Relaxed structures from a DFT study of F on Te's site in free-standing monolayer GaTe

They can include metastable forms and reference structures, such as a clean host or a free molecule. Learned potentials proposed many of the starting structures, and made any amorphous part.

A slab (FGa72Te71, charge +2, net moment 1 μB), relaxed in r2SCAN+rVV10:
144
Lattice="24.3866 0 0 -12.1933 21.1194 0 0 0 21" pbc="T T F"
Te -0.002 2.349 7.904
Te 4.098 2.324 8.036
Te 20.277 2.345 8.037
Te -2.053 5.907 8.037
Te -10.125 19.929 8.037
Te 8.135 2.346 8.098
Te 12.193 2.352 8.109
Te 16.245 2.351 8.096
Te 2.036 5.858 8.07
Te 6.092 5.862 8.116
Te 10.151 5.862 8.133
Te 14.213 5.868 8.12
Te 18.264 5.881 8.09
Te -4.075 9.395 8.097
Te 0.008 9.388 8.085
Te 4.066 9.365 8.136
Te 16.25 9.397 8.121
Te -6.101 12.904 8.108
Te -2.026 12.889 8.133
Te 2.054 12.89 8.134
Te 6.106 12.901 8.149
Te 14.224 12.918 8.136
Te -8.125 16.421 8.099
Te -4.056 16.409 8.129
Te 4.09 16.415 8.134
Te 8.148 16.435 8.136
Te 12.195 16.433 8.118
Te -6.064 19.927 8.074
Te -2.013 19.947 8.13
Te 2.05 19.949 8.134
Te 6.1 19.939 8.085
Te 10.171 19.948 8.072
Te 8.117 9.385 8.165
Te 12.186 9.39 8.169
Te 10.156 12.917 8.167
Te 0.021 16.414 8.17
Ga -2.008 3.507 9.14
Ga 0.037 0.041 9.213
Ga 2.017 3.47 9.214
Ga 20.324 0.004 9.316
Ga 18.27 3.536 9.338
Ga -0.001 7.036 9.315
Ga 20.299 7.049 9.338
Ga -8.1 21.103 9.311
Ga 8.131 0.003 9.357
Ga 12.21 0.015 9.374
Ga 16.285 0.012 9.366
Ga 6.096 3.508 9.353
Ga 10.158 3.51 9.382
Ga 14.219 3.521 9.378
Ga 4.053 7.011 9.381
Ga 8.117 7.025 9.393
Ga 12.183 7.027 9.39
Ga 16.239 7.05 9.373
Ga -2.029 10.531 9.366
Ga 2.032 10.538 9.384
Ga -6.1 10.565 9.378
Ga 6.079 10.555 9.412
Ga 10.149 10.566 9.403
Ga 14.231 10.573 9.39
Ga 0.015 14.047 9.379
Ga -8.12 14.088 9.382
Ga -4.068 14.058 9.375
Ga 4.076 14.072 9.401
Ga 8.123 14.097 9.412
Ga 12.2 14.097 9.394
Ga -10.15 17.607 9.354
Ga -6.097 17.596 9.358
Ga -2.032 17.598 9.368
Ga 2.068 17.602 9.379
Ga 6.115 17.61 9.384
Ga 10.179 17.624 9.382
Ga 22.034 3.706 11.546
Ga 0.163 0.107 11.64
Ga 2.016 3.322 11.64
Ga 20.346 0.016 11.738
Ga -0.001 7.01 11.737
Ga -8.075 21.089 11.739
Ga 8.136 0.001 11.786
Ga 12.216 0.014 11.805
Ga 16.298 0.013 11.795
Ga 6.08 3.505 11.782
Ga 10.15 3.509 11.808
Ga 14.22 3.523 11.805
Ga 18.249 3.558 11.768
Ga 4.011 6.944 11.811
Ga 8.105 7.02 11.824
Ga 12.178 7.026 11.822
Ga 16.23 7.055 11.801
Ga 20.269 7.057 11.768
Ga -2.023 10.519 11.795
Ga 2.029 10.523 11.81
Ga 6.066 10.537 11.842
Ga -6.101 10.564 11.805
Ga 10.144 10.568 11.839
Ga 14.228 10.578 11.822
Ga 0.017 14.042 11.816
Ga -8.123 14.095 11.809
Ga -4.065 14.053 11.805
Ga 4.078 14.071 11.828
Ga 8.132 14.116 11.842
Ga 12.198 14.109 11.825
Ga -10.156 17.621 11.783
Ga -6.093 17.592 11.786
Ga -2.029 17.597 11.807
Ga 2.073 17.602 11.816
Ga 6.127 17.62 11.811
Ga 10.216 17.692 11.812
F 0.545 2.037 12.136
Te 4.023 2.298 13.017
Te 20.35 2.369 13.01
Te 1.922 5.662 12.985
Te -2.037 5.832 13.01
Te -2.026 12.871 13.047
Te -4.061 16.411 13.038
Te 0.019 16.415 13.02
Te -6.077 19.935 13.044
Te -2.018 19.95 13.037
Te -10.139 20.006 13.019
Te 2.066 19.958 13.045
Te 10.282 20.143 12.987
Te 8.106 2.335 13.061
Te 12.193 2.349 13.077
Te 16.27 2.355 13.065
Te 6.067 5.828 13.072
Te 10.144 5.851 13.075
Te 14.219 5.864 13.073
Te 18.273 5.876 13.056
Te -0.001 9.323 13.055
Te 4.026 9.309 13.077
Te -4.065 9.372 13.065
Te 8.113 9.371 13.076
Te 12.191 9.387 13.054
Te 16.257 9.393 13.072
Te -6.098 12.906 13.078
Te 2.044 12.874 13.072
Te 6.101 12.903 13.096
Te 10.166 12.926 13.075
Te 14.231 12.928 13.073
Te 4.098 16.431 13.072
Te -8.129 16.452 13.062
Te 8.176 16.497 13.079
Te 12.212 16.471 13.072
Te 6.151 19.978 13.056

A slab (FGa72Te71, charge +1), relaxed in r2SCAN+rVV10:
144
Lattice="24.3866 0 0 -12.1933 21.1194 0 0 0 21" pbc="T T F"
Te -0.002 2.348 7.904
Te 4.101 2.322 8.041
Te 20.274 2.344 8.04
Te -2.054 5.909 8.04
Te -10.121 19.926 8.042
Te 8.139 2.34 8.11
Te 12.191 2.345 8.12
Te 16.24 2.347 8.104
Te 2.037 5.858 8.077
Te 6.098 5.865 8.12
Te 10.152 5.868 8.129
Te 14.206 5.873 8.119
Te 18.26 5.884 8.094
Te -4.074 9.401 8.104
Te 0.007 9.395 8.09
Te 4.067 9.369 8.144
Te 8.125 9.387 8.144
Te 12.181 9.394 8.136
Te 16.242 9.4 8.119
Te -6.096 12.909 8.12
Te -2.021 12.9 8.117
Te 2.047 12.899 8.127
Te 10.158 12.909 8.144
Te 14.22 12.913 8.129
Te -8.118 16.42 8.11
Te -4.043 16.41 8.11
Te 0.018 16.415 8.121
Te 4.078 16.417 8.127
Te 8.145 16.432 8.143
Te 12.195 16.426 8.119
Te -6.055 19.922 8.076
Te -2.008 19.935 8.109
Te 2.043 19.939 8.117
Te 6.093 19.935 8.09
Te 10.171 19.945 8.076
Te 6.106 12.9 8.155
Ga -2.009 3.506 9.138
Ga 0.038 0.038 9.213
Ga 2.018 3.468 9.213
Ga 20.318 -0.002 9.315
Ga 18.264 3.536 9.337
Ga -0.001 7.044 9.316
Ga 20.295 7.054 9.337
Ga -8.088 21.096 9.312
Ga 16.265 -0.002 9.367
Ga 6.102 3.511 9.355
Ga 10.161 3.519 9.383
Ga 14.213 3.527 9.378
Ga 4.059 7.015 9.383
Ga 8.125 7.039 9.396
Ga 12.178 7.046 9.391
Ga 16.229 7.056 9.373
Ga -2.027 10.554 9.368
Ga 2.034 10.555 9.384
Ga 6.095 10.551 9.412
Ga 10.154 10.564 9.406
Ga 14.213 10.569 9.392
Ga 18.278 10.567 9.378
Ga -8.128 14.08 9.383
Ga -4.054 14.07 9.379
Ga 0.012 14.071 9.384
Ga 4.07 14.076 9.4
Ga 8.135 14.085 9.412
Ga 12.192 14.083 9.395
Ga -10.151 17.599 9.355
Ga -6.075 17.586 9.361
Ga -2.016 17.59 9.376
Ga 2.046 17.593 9.384
Ga 6.101 17.6 9.384
Ga 10.179 17.616 9.382
Ga -4.042 21.107 9.361
Ga 0.013 21.115 9.378
Ga 22.036 3.704 11.544
Ga 0.164 0.111 11.639
Ga 2.019 3.323 11.639
Ga 20.34 0.011 11.737
Ga -0.001 7.019 11.738
Ga -8.064 21.082 11.739
Ga 16.278 0 11.794
Ga 6.086 3.509 11.784
Ga 10.154 3.518 11.81
Ga 14.213 3.528 11.805
Ga 18.241 3.558 11.767
Ga 4.019 6.95 11.812
Ga 8.114 7.035 11.823
Ga 12.173 7.046 11.818
Ga 16.22 7.061 11.8
Ga 20.265 7.062 11.767
Ga -2.022 10.542 11.795
Ga 2.031 10.54 11.811
Ga 6.083 10.535 11.84
Ga 10.15 10.566 11.833
Ga 14.21 10.574 11.819
Ga 18.276 10.566 11.805
Ga -8.131 14.087 11.81
Ga -4.051 14.065 11.805
Ga 0.014 14.066 11.811
Ga 4.072 14.075 11.826
Ga 8.144 14.104 11.84
Ga 12.19 14.095 11.822
Ga -10.157 17.614 11.783
Ga -6.071 17.583 11.787
Ga -2.014 17.589 11.802
Ga 2.051 17.593 11.811
Ga 6.113 17.61 11.81
Ga 10.216 17.684 11.811
Ga -4.037 21.105 11.787
Ga 0.019 21.115 11.804
F 0.534 2.036 12.131
Te 4.025 2.296 13.012
Te 20.347 2.368 13.003
Te 1.922 5.663 12.98
Te -2.038 5.834 13.003
Te -6.069 19.93 13.045
Te -10.137 20.006 13.011
Te 10.282 20.142 12.979
Te 8.11 2.33 13.053
Te 12.192 2.342 13.069
Te 16.265 2.35 13.057
Te 6.073 5.832 13.072
Te 10.146 5.858 13.08
Te 14.212 5.87 13.073
Te 18.268 5.879 13.051
Te -0.001 9.331 13.051
Te 4.029 9.315 13.071
Te -4.064 9.378 13.057
Te 8.121 9.375 13.096
Te 12.187 9.39 13.085
Te 16.248 9.396 13.073
Te -6.094 12.91 13.069
Te -2.02 12.882 13.064
Te 2.038 12.884 13.079
Te 6.101 12.904 13.089
Te 10.167 12.918 13.095
Te 14.225 12.923 13.08
Te -4.048 16.414 13.062
Te 0.017 16.416 13.069
Te 4.087 16.432 13.079
Te -8.124 16.451 13.053
Te 8.173 16.493 13.071
Te 12.211 16.464 13.071
Te -2.013 19.938 13.062
Te 2.059 19.948 13.064
Te 6.144 19.974 13.05

A slab (FGa72Te71, net moment 1 μB), relaxed in r2SCAN+rVV10:
144
Lattice="24.3866 0 0 -12.1933 21.1194 0 0 0 21" pbc="T T F"
Te 0 2.346 7.891
Te 4.114 2.345 8.001
Te 2.056 5.911 7.999
Te 16.25 2.345 8.125
Te 20.289 2.327 8.055
Te 12.195 2.351 8.144
Te -2.021 5.863 8.107
Te 18.295 5.871 8.134
Te 0.006 9.396 8.128
Te -2.037 12.903 8.145
Te 2.031 12.898 8.144
Te 6.102 12.905 8.144
Te -4.069 16.423 8.145
Te -0.01 16.42 8.142
Te 4.05 16.411 8.131
Te 8.124 16.42 8.125
Te 12.2 16.428 8.134
Te -6.085 19.946 8.127
Te -2.04 19.948 8.144
Te 2.012 19.941 8.13
Te 6.061 19.925 8.092
Te 10.128 19.926 8.056
Te -10.158 19.956 8.106
Te 8.13 2.365 8.163
Te 6.111 5.875 8.166
Te 10.174 5.875 8.156
Te 14.234 5.873 8.152
Te -4.057 9.374 8.16
Te 4.082 9.377 8.164
Te 8.143 9.392 8.156
Te 12.208 9.394 8.163
Te 16.268 9.392 8.163
Te -6.097 12.906 8.174
Te 10.171 12.91 8.153
Te 14.236 12.912 8.163
Te -8.135 16.438 8.16
Ga -0.034 0.065 9.218
Ga -1.993 3.457 9.218
Ga 2.028 3.518 9.211
Ga 4.075 0.048 9.337
Ga 0.049 7.024 9.337
Ga 8.099 21.102 9.323
Ga 8.127 0.015 9.402
Ga 12.184 0.003 9.4
Ga 6.047 3.524 9.411
Ga 10.167 3.526 9.413
Ga 14.228 3.52 9.4
Ga 18.293 3.514 9.365
Ga -4.045 7.016 9.397
Ga 4.043 6.994 9.412
Ga 8.143 7.047 9.42
Ga 12.203 7.045 9.417
Ga 16.269 7.04 9.41
Ga 2.044 10.55 9.402
Ga -6.083 10.554 9.426
Ga -2.02 10.557 9.404
Ga 6.106 10.561 9.413
Ga 10.171 10.565 9.417
Ga 14.237 10.566 9.423
Ga -8.127 14.094 9.426
Ga -4.057 14.083 9.416
Ga -0.001 14.073 9.403
Ga 4.062 14.069 9.401
Ga 8.131 14.081 9.401
Ga 12.199 14.088 9.41
Ga -10.172 17.628 9.397
Ga -6.092 17.611 9.404
Ga -2.038 17.601 9.403
Ga 2.024 17.594 9.393
Ga 6.083 17.589 9.375
Ga 10.158 17.604 9.366
Ga 4.049 21.112 9.374
Ga 2.886 4.014 11.409
Ga 24.235 0.13 11.646
Ga 22.393 3.322 11.646
Ga 8.12 0.013 11.829
Ga 12.182 0.002 11.827
Ga 4.055 0.066 11.765
Ga 6.1 3.513 11.846
Ga 10.185 3.525 11.838
Ga 14.246 3.518 11.826
Ga 18.313 3.513 11.792
Ga -4.002 6.95 11.824
Ga 0.054 6.997 11.765
Ga 4.06 7.046 11.847
Ga 8.147 7.05 11.844
Ga 12.21 7.045 11.844
Ga 16.282 7.036 11.836
Ga -2.015 10.545 11.828
Ga 2.039 10.545 11.829
Ga 6.114 10.578 11.838
Ga 10.174 10.571 11.844
Ga 14.243 10.569 11.85
Ga -4.058 14.083 11.842
Ga -0.003 14.072 11.83
Ga 4.06 14.068 11.827
Ga 8.138 14.097 11.827
Ga 12.203 14.102 11.837
Ga -6.1 17.621 11.828
Ga -2.04 17.6 11.83
Ga 2.024 17.594 11.819
Ga 6.082 17.589 11.801
Ga 10.167 17.622 11.793
Ga -10.207 17.698 11.824
Ga 4.048 21.111 11.801
Ga 8.077 21.089 11.751
Ga -6.069 10.537 11.854
Ga -8.134 14.114 11.854
F -0.602 1.998 12.191
Te 20.366 2.304 13.016
Te -1.917 5.667 12.982
Te 10.147 20.004 13.017
Te -10.276 20.144 12.983
Te 4.056 2.346 13.107
Te 8.167 2.348 13.097
Te 12.219 2.346 13.091
Te 16.291 2.335 13.064
Te 18.322 5.837 13.081
Te 2.028 5.86 13.109
Te 6.107 5.872 13.084
Te 10.18 5.871 13.103
Te 14.249 5.862 13.093
Te -4.019 9.319 13.083
Te 0.005 9.334 13.061
Te 4.085 9.419 13.098
Te 8.143 9.399 13.103
Te 12.209 9.395 13.103
Te 16.275 9.379 13.105
Te -6.092 12.909 13.097
Te -2.03 12.892 13.095
Te 2.026 12.895 13.087
Te 6.11 12.929 13.092
Te 10.169 12.928 13.093
Te 14.229 12.924 13.106
Te -4.075 16.435 13.095
Te -0.006 16.422 13.084
Te 4.059 16.421 13.075
Te -8.164 16.498 13.083
Te 8.136 16.46 13.065
Te 12.185 16.468 13.081
Te -2.044 19.946 13.087
Te 2.026 19.943 13.075
Te 6.079 19.935 13.055
Te -6.139 19.975 13.062

A slab (FGa72Te71, net moment 1 μB), relaxed in r2SCAN+rVV10:
144
Lattice="24.3866 0 0 -12.1933 21.1194 0 0 0 21" pbc="T T F"
Te -0.062 2.375 7.924
Te 4.069 2.329 8.049
Te 20.267 2.344 8.018
Te -2.063 5.906 8.019
Te -10.149 19.94 8.047
Te 8.117 2.344 8.093
Te 12.172 2.347 8.097
Te 16.227 2.35 8.086
Te 2.009 5.855 8.09
Te 6.074 5.868 8.112
Te 10.134 5.871 8.113
Te 14.193 5.874 8.096
Te 18.256 5.879 8.07
Te -4.089 9.401 8.087
Te -0.008 9.386 8.092
Te 4.048 9.368 8.14
Te 8.106 9.39 8.132
Te 12.164 9.396 8.118
Te 16.229 9.4 8.096
Te -6.113 12.913 8.097
Te -2.036 12.9 8.102
Te 2.031 12.899 8.116
Te 6.089 12.903 8.146
Te 10.141 12.914 8.132
Te 14.202 12.917 8.112
Te -8.138 16.427 8.093
Te -4.061 16.414 8.093
Te 0.003 16.417 8.107
Te 4.064 16.42 8.116
Te 8.131 16.439 8.139
Te 12.175 16.434 8.111
Te -6.079 19.929 8.069
Te -2.026 19.938 8.093
Te 2.03 19.941 8.101
Te 6.087 19.943 8.09
Te 10.154 19.962 8.09
Ga 0.013 0.079 9.226
Ga 1.963 3.46 9.226
Ga 20.303 0.032 9.332
Ga 6.077 3.511 9.345
Ga 18.271 3.528 9.323
Ga 22.303 3.543 9.279
Ga -0.043 7.03 9.333
Ga 16.231 7.048 9.346
Ga 20.3 7.042 9.323
Ga -10.169 17.61 9.343
Ga -6.094 17.59 9.343
Ga -8.114 21.104 9.312
Ga -4.061 21.111 9.343
Ga 12.192 0 9.356
Ga 16.254 0.007 9.353
Ga 10.144 3.518 9.361
Ga 14.203 3.525 9.354
Ga 4.029 7.01 9.382
Ga 8.104 7.038 9.38
Ga 12.169 7.045 9.368
Ga -2.046 10.549 9.354
Ga 2.01 10.554 9.377
Ga 6.074 10.552 9.401
Ga 10.138 10.566 9.388
Ga 14.203 10.568 9.368
Ga 18.268 10.566 9.354
Ga -4.071 14.07 9.357
Ga -0.005 14.071 9.368
Ga 4.051 14.081 9.388
Ga 8.118 14.092 9.4
Ga 12.176 14.091 9.379
Ga 16.244 14.084 9.36
Ga -2.033 17.593 9.356
Ga 2.03 17.598 9.368
Ga 6.085 17.612 9.376
Ga 10.164 17.634 9.38
Ga 0.151 0.11 11.653
Ga 2.004 3.324 11.654
Ga -1.944 3.464 11.734
Ga -8.085 21.087 11.74
Ga 12.199 0 11.783
Ga 16.268 0.012 11.78
Ga 20.328 0.063 11.759
Ga 6.079 3.507 11.772
Ga 10.144 3.516 11.787
Ga 14.208 3.523 11.78
Ga 18.287 3.533 11.75
Ga 3.987 6.945 11.81
Ga -0.058 6.994 11.76
Ga 8.096 7.034 11.806
Ga 12.167 7.043 11.795
Ga 16.231 7.048 11.772
Ga 20.303 7.026 11.751
Ga -2.044 10.535 11.781
Ga 2.005 10.538 11.802
Ga 6.063 10.536 11.828
Ga 10.137 10.567 11.815
Ga 14.203 10.57 11.795
Ga 18.272 10.562 11.781
Ga -4.068 14.064 11.783
Ga -0.005 14.067 11.795
Ga 4.052 14.08 11.814
Ga 8.127 14.111 11.827
Ga 12.176 14.1 11.805
Ga 16.246 14.085 11.787
Ga -10.166 17.61 11.771
Ga -6.087 17.584 11.769
Ga -2.03 17.591 11.782
Ga 2.035 17.6 11.794
Ga 6.096 17.624 11.801
Ga 10.198 17.702 11.809
Ga -4.052 21.108 11.769
F 0.708 1.931 12.254
Te 4.038 2.303 13.006
Te 8.107 2.332 13.034
Te 12.178 2.346 13.044
Te 16.253 2.361 13.025
Te 20.332 2.394 13.004
Te 1.911 5.67 12.987
Te -2.075 5.825 13.006
Te 14.205 5.87 13.041
Te 18.266 5.873 13.015
Te -0.02 9.337 13.039
Te -4.086 9.373 13.026
Te 16.238 9.391 13.041
Te -6.11 12.909 13.044
Te -2.039 12.884 13.043
Te -8.133 16.441 13.034
Te -4.063 16.413 13.038
Te -0.001 16.42 13.047
Te -6.077 19.928 13.028
Te -2.026 19.94 13.038
Te -10.142 19.978 13.006
Te 2.043 19.952 13.042
Te 6.124 19.978 13.038
Te 10.265 20.139 12.985
Te 6.061 5.835 13.056
Te 10.136 5.859 13.054
Te 4.013 9.32 13.058
Te 8.108 9.377 13.076
Te 12.175 9.39 13.059
Te 2.02 12.889 13.064
Te 6.084 12.907 13.072
Te 10.152 12.919 13.075
Te 14.213 12.921 13.053
Te 4.068 16.435 13.063
Te 8.154 16.494 13.057
Te 12.196 16.462 13.055

A slab (FGa72Te71, net moment 1 μB), relaxed in r2SCAN+rVV10:
144
Lattice="24.3866 0 0 -12.1933 21.1194 0 0 0 21" pbc="T T F"
Te -0.052 2.377 7.928
Te 4.078 2.329 8.049
Te 20.277 2.342 8.017
Te -2.051 5.908 8.017
Te -10.139 19.942 8.049
Te 8.127 2.344 8.093
Te 12.184 2.347 8.095
Te 16.238 2.35 8.088
Te 2.02 5.855 8.092
Te 6.085 5.868 8.111
Te 10.146 5.871 8.11
Te 14.205 5.874 8.094
Te 18.268 5.879 8.072
Te -4.077 9.401 8.088
Te 0.003 9.385 8.092
Te 4.058 9.368 8.137
Te 8.117 9.389 8.128
Te 12.176 9.396 8.114
Te 16.241 9.4 8.094
Te -6.102 12.914 8.095
Te -2.024 12.9 8.101
Te 2.043 12.9 8.114
Te 6.101 12.904 8.143
Te 10.152 12.914 8.128
Te 14.214 12.917 8.11
Te -8.127 16.429 8.092
Te -4.049 16.415 8.092
Te 0.014 16.418 8.106
Te 4.075 16.42 8.115
Te 8.142 16.44 8.137
Te 12.186 16.435 8.11
Te -6.068 19.93 8.069
Te -2.015 19.939 8.092
Te 2.042 19.942 8.102
Te 6.099 19.944 8.092
Te 10.165 19.962 8.092
Ga 0.023 0.08 9.229
Ga 1.974 3.459 9.229
Ga 20.315 0.032 9.335
Ga 6.087 3.511 9.344
Ga 18.283 3.527 9.324
Ga 22.309 3.546 9.278
Ga -0.031 7.03 9.335
Ga 16.243 7.048 9.345
Ga 20.313 7.042 9.324
Ga -10.159 17.611 9.344
Ga -6.083 17.59 9.343
Ga -8.103 21.104 9.313
Ga -4.05 21.111 9.343
Ga 12.204 0 9.356
Ga 16.266 0.007 9.354
Ga 10.155 3.519 9.359
Ga 14.214 3.525 9.353
Ga 4.041 7.01 9.381
Ga 8.116 7.038 9.377
Ga 12.181 7.045 9.365
Ga -2.034 10.549 9.353
Ga 2.022 10.554 9.376
Ga 6.086 10.552 9.397
Ga 10.15 10.566 9.384
Ga 14.215 10.568 9.365
Ga 18.279 10.567 9.353
Ga -8.131 14.085 9.359
Ga -4.059 14.07 9.356
Ga 0.006 14.072 9.367
Ga 4.062 14.081 9.386
Ga 8.13 14.093 9.397
Ga 12.188 14.091 9.376
Ga -2.021 17.593 9.355
Ga 2.042 17.598 9.367
Ga 6.096 17.611 9.376
Ga 10.175 17.634 9.38
Ga 0.162 0.112 11.657
Ga 2.015 3.323 11.657
Ga -1.938 3.466 11.733
Ga -8.074 21.087 11.741
Ga 12.211 0 11.782
Ga 16.279 0.012 11.781
Ga 20.34 0.063 11.761
Ga 6.089 3.508 11.771
Ga 10.155 3.516 11.785
Ga 14.219 3.524 11.78
Ga 18.299 3.532 11.752
Ga 4 6.946 11.809
Ga -0.046 6.993 11.761
Ga 8.108 7.034 11.803
Ga 12.179 7.043 11.792
Ga 16.242 7.049 11.771
Ga 20.316 7.026 11.752
Ga -2.032 10.535 11.78
Ga 2.017 10.539 11.801
Ga 6.074 10.535 11.825
Ga 10.148 10.567 11.81
Ga 14.215 10.57 11.792
Ga 18.283 10.563 11.779
Ga -8.129 14.086 11.785
Ga -4.056 14.064 11.782
Ga 0.007 14.067 11.794
Ga 4.064 14.08 11.812
Ga 8.139 14.111 11.824
Ga 12.187 14.1 11.803
Ga -10.154 17.611 11.771
Ga -6.076 17.584 11.769
Ga -2.018 17.591 11.782
Ga 2.047 17.6 11.794
Ga 6.107 17.624 11.801
Ga 10.21 17.702 11.809
Ga -4.041 21.108 11.769
F 0.716 1.932 12.259
Te 4.05 2.303 13.009
Te 8.118 2.333 13.033
Te 12.189 2.346 13.043
Te 16.263 2.362 13.025
Te 20.343 2.394 13.009
Te 1.924 5.671 12.987
Te -2.062 5.826 13.01
Te 14.217 5.871 13.039
Te 18.277 5.874 13.014
Te -0.008 9.338 13.038
Te -4.075 9.374 13.025
Te 16.25 9.392 13.039
Te -6.098 12.91 13.043
Te -2.027 12.885 13.042
Te -8.122 16.442 13.033
Te -4.051 16.413 13.038
Te 0.011 16.42 13.046
Te -6.066 19.928 13.028
Te -2.015 19.941 13.038
Te -10.13 19.979 13.009
Te 2.054 19.952 13.042
Te 6.135 19.977 13.038
Te 10.276 20.137 12.987
Te 6.074 5.836 13.055
Te 10.148 5.86 13.051
Te 4.025 9.321 13.056
Te 8.12 9.377 13.072
Te 12.187 9.39 13.055
Te 2.032 12.89 13.062
Te 6.096 12.906 13.069
Te 10.164 12.918 13.072
Te 14.224 12.921 13.051
Te 4.079 16.434 13.062
Te 8.166 16.493 13.056
Te 12.208 16.461 13.054

A slab (FGa72Te71, charge +1), relaxed in HSE06:
144
Lattice="24.5458 0 0 -12.2729 21.2573 0 0 0 21" pbc="T T F"
Te -0.009 2.366 7.917
Te 4.126 2.337 8.027
Te 20.398 2.36 8.015
Te -2.072 5.955 8.016
Te -10.187 20.059 8.025
Te 8.19 2.356 8.083
Te 12.268 2.361 8.09
Te 16.342 2.363 8.078
Te 2.048 5.895 8.064
Te 6.133 5.904 8.1
Te 10.214 5.908 8.102
Te 14.294 5.913 8.09
Te 18.375 5.925 8.068
Te 4.092 9.43 8.124
Te 8.174 9.45 8.12
Te -4.103 9.466 8.078
Te 0.007 9.453 8.074
Te 12.256 9.457 8.108
Te 16.345 9.464 8.09
Te -6.138 12.995 8.09
Te -2.033 12.984 8.092
Te 2.06 12.982 8.106
Te 6.144 12.986 8.133
Te 10.221 12.996 8.119
Te 14.309 13 8.101
Te -8.172 16.529 8.082
Te -4.069 16.518 8.082
Te 0.019 16.522 8.096
Te 4.106 16.525 8.105
Te 8.198 16.541 8.122
Te 12.272 16.537 8.098
Te -6.097 20.054 8.055
Te -2.022 20.066 8.082
Te 2.057 20.069 8.092
Te 6.135 20.068 8.073
Te 10.237 20.079 8.061
Ga -2.044 3.542 9.109
Ga 0.038 0.028 9.198
Ga 2.037 3.495 9.199
Ga 16.369 0 9.336
Ga 20.451 0.004 9.292
Ga 6.144 3.535 9.327
Ga 10.226 3.544 9.348
Ga 14.301 3.552 9.342
Ga 18.375 3.562 9.306
Ga -0.005 7.087 9.294
Ga 16.33 7.105 9.337
Ga 20.421 7.106 9.307
Ga -2.043 10.624 9.337
Ga 18.393 10.639 9.342
Ga -8.183 14.172 9.347
Ga -4.082 14.162 9.343
Ga -10.216 17.712 9.325
Ga -6.114 17.699 9.327
Ga -2.029 17.705 9.341
Ga -8.141 21.234 9.291
Ga -4.067 21.246 9.328
Ga 0.013 21.254 9.343
Ga 4.084 7.063 9.36
Ga 8.176 7.086 9.364
Ga 12.254 7.094 9.356
Ga 2.047 10.624 9.358
Ga 6.133 10.622 9.384
Ga 10.218 10.634 9.373
Ga 14.302 10.64 9.355
Ga 0.012 14.163 9.353
Ga 4.096 14.169 9.372
Ga 8.186 14.178 9.383
Ga 12.269 14.176 9.363
Ga 2.059 17.708 9.353
Ga 6.141 17.716 9.357
Ga 10.244 17.731 9.358
Ga 22.124 3.76 11.536
Ga 0.182 0.087 11.649
Ga 2.064 3.344 11.649
Ga 20.478 0.018 11.741
Ga -0.004 7.057 11.742
Ga -8.113 21.217 11.745
Ga 16.383 0.002 11.789
Ga 6.135 3.531 11.781
Ga 10.221 3.542 11.801
Ga 14.3 3.554 11.795
Ga 18.347 3.584 11.763
Ga 4.045 6.999 11.815
Ga 8.166 7.082 11.817
Ga 12.25 7.094 11.809
Ga 16.321 7.111 11.79
Ga 20.388 7.119 11.764
Ga -2.038 10.611 11.79
Ga 2.043 10.608 11.811
Ga 6.122 10.605 11.838
Ga 10.215 10.636 11.826
Ga 14.3 10.644 11.809
Ga 18.391 10.639 11.795
Ga -8.185 14.177 11.799
Ga -4.079 14.157 11.795
Ga 0.013 14.159 11.806
Ga 4.097 14.168 11.825
Ga 8.195 14.196 11.837
Ga 12.268 14.187 11.816
Ga -10.217 17.722 11.779
Ga -6.109 17.695 11.779
Ga -2.026 17.703 11.794
Ga 2.063 17.709 11.806
Ga 6.153 17.727 11.809
Ga 10.28 17.798 11.814
Ga -4.06 21.244 11.78
Ga 0.019 21.254 11.795
F 0.603 2.011 12.129
Te 4.074 2.306 13.018
Te 8.17 2.345 13.041
Te 16.361 2.369 13.044
Te 20.459 2.391 13.003
Te 1.939 5.702 12.981
Te -2.069 5.886 13.004
Te 18.378 5.922 13.038
Te -4.099 9.447 13.044
Te -0.005 9.391 13.04
Te -4.073 16.519 13.046
Te -8.173 16.552 13.04
Te -10.188 20.118 13.017
Te -6.101 20.056 13.033
Te -2.024 20.068 13.046
Te 6.184 20.109 13.039
Te 10.35 20.27 12.979
Te 12.27 2.358 13.053
Te 6.115 5.87 13.061
Te 10.212 5.898 13.065
Te 14.301 5.91 13.056
Te 4.056 9.379 13.065
Te 8.174 9.437 13.083
Te 12.265 9.453 13.07
Te 16.351 9.46 13.056
Te -6.135 12.995 13.052
Te -2.036 12.967 13.051
Te 2.049 12.969 13.069
Te 6.14 12.989 13.079
Te 10.233 13.003 13.083
Te 14.317 13.008 13.064
Te 0.016 16.525 13.055
Te 4.112 16.541 13.068
Te 8.224 16.598 13.064
Te 12.292 16.57 13.059
Te 2.071 20.08 13.05
